Calculated properties

When GaAlInB5N8 in Pm (-0.75% biaxial strain in the (001) plane) is calculated with GLLB-SC, the mean electron effective mass is 0.74 m_e.

When Pb7GeO8 in Cm (using the Sn7GeO8 cell parameters) is calculated with r²SCAN, the mean electron effective mass is 0.50 m_e.